Simulation summary

According to DD-PBE0 on HSE06 geometries, Au on Si's site next to Se on Si's site in diamond cubic Si in Fd-3m (charge +1, spin 1, about C3v symmetry) (remark: the ground state is unsure) has a total gold spin population of 0.35 electrons, a total selenium spin population of 0.02 electrons and a total silicon spin population of 1.63 electrons.